Ni + Ba system (two neutral atoms in free space), energies in the center-of-mass system, collision at zero impact parameter, lowest state found | scalar-relativistic PBE0 (remark: not checked against measurements) | closest-approach distance at 1 eV 1.790 angstrom | closest-approach distance at 3 eV 1.694 angstrom | closest-approach distance at 10 eV 1.526 angstrom | closest-approach distance at 30 eV 1.323 angstrom | closest-approach distance at 100 eV 1.078 angstrom | closest-approach distance at 300 eV 0.863 angstrom
amorphous In-Ga-Zn oxide (In:Ga:Zn = 1:3:6), Zn atom (neighbours O at 1.93, 1.97 and 2.00 Å; H at 1.67 Å; nearest metal Zn at 2.80 Å; 1.67 Å from the defect) at interstitial H (charge -1; as H on metal; nearest metals Zn at 1.7 Å, In at 1.9 Å, Zn at 2.8 Å, Zn at 2.9 Å and Zn at 3.2 Å) | DFT-r2SCAN (remark: such values missed their lab check; a learned potential made the glass; usually not the lowest form at this charge; the sign means little, as η is near 1) | C_Q (e²qQ/h) of ⁶⁷Zn 12.5 MHz | EFG tensor asymmetry 1
underdense amorphous InGaZnO4 of density 5.24 g/cm³, In atom (bonded to 5 O at 2.04 to 2.42 Å), quenched structure 1, no defects | LAK on r2SCAN geometries (remark: such values missed their lab check, which had only other elements; a learned potential made the glass) | ¹¹⁵In NMR quadrupolar coupling parameter C_Q 208 MHz
α-cristobalite SiO2(101) with 4.9 single silanols per nm², reaction O-SiMe3* + Sn(NMe2)4 → O-Sn(NMe2)3* + SiMe3(NMe2) (inhibitor's displacement; following O-H* + SiMe3(NMe2) → O-SiMe3* + HNMe2; the grafted Si is bonded to one O of the surface), 1.63 nm² cell | RPBE//r2SCAN+rVV10 (remark: not checked against measurements; includes a rearrangement after desorption) | energy of desorption of the gaseous product -2.14 eV
second intermediate in the aqueous cleavage of the Si-N bond of Si(NH2)2-NH in the ring Si(NH2)2NH(SiH2NH)3 (a cluster model of silicon nitride) by HF, 3 further explicit waters, etchant at 1 mol/L, associative path; at this point: adduct | B3LYP-D4/C-PCM | Si–N_LG distance (LG: leaving group) 1.874 angstrom | Si–F bond distance (new bond) 1.745 angstrom | entering group–reaction centre–leaving group bond angle 87 deg
gaseous GeCl3(NMe2)⁺, doublet, cation of: trichloro(dimethylamino)germane | ωB97X-D3(BJ) | Hirshfeld partial charge on germanium 0.50 e | per-atom Cl Hirshfeld charge -0.02 e | Hirshfeld charge of the dimethylamido group 0.56 e | Hirshfeld ρ_s(Ge) 0.03 | Hirshfeld spin population on each Cl atom 0.01 | integrated spin density on the dimethylamido moiety (Hirshfeld partitioning) 0.95
initially clean Ge(100)-p(2×2) with buckled dimers after adsorption of 9.4 O atoms per nm², lateral cell area of 1.28 nm² | r2SCAN+rVV10 (remark: a rebuilt layer, which a real surface needn't reach; from a provisional projection) | ⟨ICOHP⟩ of O–Ge bonds for an added O atom bound to 2 Ge with at least one of them over 0.6 Å higher than itself -7.04 eV | mean ICOBI per O–Ge bond for added O coordinated to 2 Ge and lying more than 0.6 Å below at least one of them 0.83
OH-terminated amorphous HfO2 (6.7 OH nm⁻²), reaction O-H* + BuCHCH2 → O-(BuCHCH2·H)* (BuCHCH2 = 1-hexene), 1.19 nm² slab cell, gas phase at 10 Pa | transition-state theory on r2SCAN+rVV10 (remark: this method missed its lab check on sticking probabilities; includes a surface proton's move; one patch of a glass that a learned potential made; the product can fall back, so it assumes a further step that takes 1 s) | log10 of the site-normalised net rate (s⁻¹) at 150 °C, parallel reactions not considered -11.8 | log10 of the site-normalised net rate (s⁻¹) at 250 °C, parallel reactions not considered -10.1 | log10 of the site-normalised net rate (s⁻¹) at 350 °C, parallel reactions not considered -10.3 | log10 of the site-normalised net rate (s⁻¹) at 450 °C, parallel reactions not considered -11.0
EtOH adsorbed on Si(111), with one Cl on each top Si atom, coverage 0.87 per nm², intact | r2SCAN+rVV10 | adsorption-induced deformation energy of the surface 0.00 eV | adsorbate distortion energy 0.00 eV | E_int between the deformed adsorbate and surface -0.24 eV | change in nonlocal dispersion energy on adsorption -0.15 eV
V_O with added S near the a-SiO2/a-InGaZnO4 interface (model 2), at a depth of 1.3 Å in amorphous InGaZnO4 from interface 2 | HISS (remark: one site in one model; a metastable level in HSE06; the same calculation in HSE06 missed its lab check) | defect level (+1/0) above E_V of a-InGaZnO4 1.24 eV
isolated Ni atom on free-standing monolayer octahedral (1T) PtSe2 with one Pt site vacant | r2SCAN+rVV10 (remark: this method missed its lab check; a much deeper state that heals the lattice may be missing; a lower state that displaces an atom of the sheet isn't counted) | depth of the deepest binding site below the free-atom energy (positive if bound) 4.90 eV | most favorable site energy measured from bulk nickel -0.05 eV
ordered Hf0.5Zr0.5O2 in Cmmm, substitutional La on the Zr site | DFT-r2SCAN | number of unpaired electrons in the 0 charge state 1 | number of unpaired electrons in the -1 charge state 0.0
Si3N4 in P6_3/m, β-Si3N4 structure, (01-10)[2-1-10] shear, other stress components relaxed | DFT-r2SCAN | interatomic distance of the most elongated Si-N neighbor pair at 0% applied shear strain 1.734 angstrom | interatomic distance of the most elongated Si-N neighbor pair at 1.4% applied shear strain 1.737 angstrom | interatomic distance of the most elongated Si-N neighbor pair at 3.5% applied shear strain 1.742 angstrom | interatomic distance of the most elongated Si-N neighbor pair at 7% applied shear strain 1.751 angstrom | interatomic distance of the most elongated Si-N neighbor pair at 10.5% applied shear strain 1.761 angstrom | interatomic distance of the most elongated Si-N neighbor pair at 14% applied shear strain 1.771 angstrom
TiB2 in P6/mmm, Cu dissolved, chemical potentials bounded by the elemental phases or spontaneous vacancy formation, competing compounds not considered | RPBE on r2SCAN geometries (remark: the same calculation in r2SCAN missed its lab check; may not be converged with the cell's size; this route is in doubt) | activation energy for Ti-vacancy-mediated diffusion at equilibrium under Ti-rich conditions, referenced to the most stable site 12.39 eV | equilibrium activation energy Q for diffusion via Ti vacancies in the B-rich limit, measured from its lowest-energy site 6.45 eV
NH2 adsorbed on Mo(110) already carrying 3.6 Br adatoms per square nanometre, simulation cell of 1.12 nm² in the surface plane | optB88-vdW//rev-vdW-DF2 (remark: the same calculation in rev-vdW-DF2 missed its lab check on clean surfaces) | formation energy ΔE_f with respect to gaseous NH3 and H2 -1.24 eV | adsorption energy penalty vs. the clean surface (positive = weaker binding) 0.03 eV
SiI2CH2CHCH2 adsorbed on Si-terminated MnP-type RhSi(011) (axes b < a < c) | r2SCAN+rVV10//rev-vdW-DF2 (remark: the same calculation in rev-vdW-DF2 missed its lab check; some starts fell apart, so it may be short-lived) | E_form using CH4, SiH4, HI and H2 gases as references -0.73 eV
O-covered Ru(0001) at a coverage of 4.0 O atoms/nm², starting from the clean surface, reaction O(g) → O(surface), lateral cell area of 0.76 nm² | r2SCAN+rVV10 (remark: this method missed its lab check) | ΔE_r averaged over coverage from 0 to this value -6.11 eV
the reactant complex of the gas-phase ligand exchange Ir(C2H4)2Cp + AlH3 → IrH(C2H4)2 + AlH2Cp, singlet | ωB97M-V//ωB97X-D3(BJ) (remark: not checked against measurements) | enthalpy at 298 K with respect to the infinitely separated reactants -81.4 kJ/mol
amorphous InGaZnO_x (In/Ga/Zn molar ratio 10/1/1), In atom (bonded to 5 O at 2.07 to 2.28 Å) (the higher in coupling of 2 such), quenched structure 1, no defects | LAK on r2SCAN geometries (remark: such values missed their lab check, which had only other elements; a learned potential made the glass) | ¹¹⁵In NMR quadrupolar coupling parameter C_Q 223 MHz
reaction Sc(CH3C(O)CHC(CH2)O)(acac)2* → Sc(acac)2* + CH3C(O)CHC(CH2)O* on Al/Sc-terminated Al3Sc(111), acac: acetylacetonate | harmonic transition-state theory on optB88-vdW//rev-vdW-DF2 (remark: the same calculation in rev-vdW-DF2 missed its lab check on barriers) | log10(k_f/s⁻¹) at 200 °C 7.2 | log10(k_f/s⁻¹) at 300 °C 8.6 | log10(k_f/s⁻¹) at 400 °C 9.6 | 300 °C reverse rate constant per site at unit coverages, log10(k/s⁻¹) 9.0
yttrium- and cerium-doped Pca2_1 Hf0.5Zr0.5O2 with the two dopants on 12.5% and 6.25% of the cation sites respectively and 3.12% of the O sites vacant for charge compensation, 0 GPa, Hf13Zr13Y4Ce2O62 quasirandom supercell, single configuration, single domain, 1-axis on the long axis, 3-axis on the polarization vector as defined from cubic fluorite | DFT-HSE06 (remark: not checked against measurements; the polar phase is strongly distorted; a more distorted form of the stress-free polar phase is lower) | C44 72 GPa | C55 58 GPa | C66 79 GPa
gaseous chlorine trifluoride (ClF3), F atom (bonded to Cl; F-Cl 1.61 Å), isolated-molecule calculation | r2SCAN ΔSCF on r2SCAN+rVV10 geometries | F 1s BE (vs. E_vac, one-point calibration to experiment) 694.77 eV | F 1s binding energy minus that of F bonded to H in gaseous HF 0.46 eV | ΔBE_initial(F 1s) vs. F bonded to H in HF(g) 2.77 eV | final-state component ΔE_final of the F 1s shift from F bonded to H in HF gas -2.31 eV
fluorite-type CoSi2 in Fm-3m, In on Co's site next to a vacancy of Co, in the lowest form on its migration path | DFT-r2SCAN (remark: not checked against measurements) | lowest principal value of the force dipole tensor (positive when it dilates the crystal) 12.5 eV | intermediate eigenvalue of the elastic dipole tensor (positive for lattice expansion) 16.8 eV | largest principal value of the elastic dipole tensor (positive for lattice expansion) 17.0 eV
TS1 for Si-O cleavage of Si(OSiH3)(OH)2-OSiH3 (SiO2 cluster model) by aqueous F⁻, 3 further explicit waters, etchant at 1 mol/L, associative path; at this point: Si-F forms | ωB97M-V/SMD//B3LYP-D4 | WBI(Si–O_leaving) 0.68 | IAO partial charge of the central Si 1.89 e | IAO charge q(O) of the leaving atom -1.02 e | Wiberg bond order (WBO) of the forming silicon–fluorine bond 0.22
gaseous Hf(NEtMe)3, name: tris(ethylmethylamido)hafnium | binary-encounter-Bethe (BEB) theory on Hartree-Fock orbitals with an ωB97M-V threshold (remark: not checked against measurements; Hartree-Fock's electronic state may differ from DFT's) | ⟨σ_ion v⟩ for Maxwellian electrons at kT_e = 2 eV 2.9e-15 m³/s | ⟨σ_ion v⟩ for Maxwellian electrons at kT_e = 3 eV 1.3e-14 m³/s | ⟨σ_ion v⟩ for Maxwellian electrons at kT_e = 5 eV 5.8e-14 m³/s | ⟨σ_ion v⟩ for Maxwellian electrons at kT_e = 10 eV 2.6e-13 m³/s
wurtzite ZnO with Mg on 16.7% of the cation sites, (0001) film at 0% biaxial strain, one quasi-random Zn40Mg8O48 cell | HSE06 on r2SCAN+rVV10 geometries (remark: this method missed its lab check) | calculated bandgap energy (counting any defect levels) 2.96 eV
an isolated pair of neutral Pd and W atoms, lowest electronic state found | scalar-relativistic r2SCAN | HOMO level at 0.9 Å separation -4.61 eV | HOMO level at 1 Å separation -4.54 eV | HOMO level at 1.1 Å separation -4.37 eV | HOMO level at 1.2 Å separation -4.28 eV | HOMO level at 1.3 Å separation -4.02 eV | HOMO level at 1.4 Å separation -3.32 eV
Si2N2O in Cmc21, Al on Si's site next to interstitial H, charge -1, spin 1/2, about C1 symmetry, nucleus: Si with 1 O at 1.64 Å and 3 N at 1.68 to 1.74 Å, 3.1 Å from the atom with the most spin | r2SCAN on HSE06 geometries (remark: this charge is never the stable one; the isotropic part lacks core polarization) | isotropic ²⁹Si hyperfine parameter A_iso 1.77 MHz | anisotropic HF interaction constant b for ²⁹Si (defined by A∥ = a + 2b) -0.57 MHz
gas-phase reaction Ti(NMe2)3(OSiH3) → Ti(NMe2)3 + OSiH3 | a collision-limit estimate on CCSD(T)//PBE0-D3(BJ) (remark: not checked against measurements) | log10(k∞,max/s⁻¹) at 200 °C -41.3 | log10(k∞,max/s⁻¹) at 300 °C -30.8 | log10(k∞,max/s⁻¹) at 400 °C -23.4
a single Co adatom on Si0.5Ge0.5(100)-(2×1), with one H on each dimer atom, including any reaction with the surface | HSE06+D3(BJ)//r2SCAN+rVV10 (remark: the same calculation in r2SCAN+rVV10 missed its lab check; an atom lies within the surface; it reacts with the surface, and a lower structure may well be missing) | adsorption energy relative to the isolated gas-phase atom (positive = exothermic) 2.30 eV
single H trapped at an O vacancy in amorphous Ga–Zn–O with an Ga:Zn cation ratio of 5:1, charge state +1, H bonded to Ga (1.56 Å) and Zn (2.11 Å), closest O 2.54 Å away from H | DFT-r2SCAN (remark: a learned potential made the glass; this method's wavenumbers just missed their lab check) | highest H vibrational frequency in the harmonic approximation 1906 1/cm | H Bader charge -0.41 e
polar orthorhombic (Pca21) ZrO2 with Be on 3.12% of the cation sites and compensating vacancies on 1.56% of the O sites, (111) film at 0% biaxial strain, one quasi-random Zr31BeO63 cell, single domain, axis 1 the long one and 3 along the polarization as counted from fluorite | DFT-PBEsol (remark: not checked against measurements) | C44 73 GPa | C55 61 GPa | C66 108 GPa